DFT results

When D023 ZrAl3 in I4/mmm is calculated with RPBE, the electronic density of states near the Fermi level (within about 0.4 eV) is 0.270 states/eV per atom. We ran LDA on a neutral Zr-on-Al antisite in Zr4Al3 in Cmmm (28-atom cell) and found that its electronic density of states near the Fermi level (within about 0.4 eV) is 0.763 states/eV per atom. When PtSeTe(11-20) in P3m1, no. 156 (7.9 Å thick film) is calculated with PBE, the E$_{vac}$ − E$_F$ is 4.98 eV. We ran PBE on a neutral missing oxygen atom (V$_{\mathrm{O}}$) (site 4 of 4) in ordered Ba$_{0.5}$Sr$_{0.5}$TiO$_3$ in P4mm, no. 99 (30-atom supercell) and found that its largest atomic shift in the host crystal is 0.231 Å. We ran PBE+D4 on covellite CuS in P63/mmc and found that its electronic density of states near the Fermi level (within about 0.4 eV) is 0.330 states/eV per atom. When NiCuAl$_2$ in P4/mmm, no. 123 is calculated with PW91, the electronic density of states near the Fermi level (within about 0.4 eV) is 0.245 states/eV per atom. We ran PW91 on Ga$_2$S$_3$(11-20) in R-3c, no. 167 (12.4 Å thick film) and found that its electron affinity (EA) is 5.33 eV. When zirconium substituting for hafnium (Zr$_{\mathrm{Hf}}$) in HfNb$_2$CN$_2$ in P-3m1, no. 164 (site fraction 1/4) is calculated with PET-OMat-S (machine-learned potential), the substitution energy is 0.10 eV.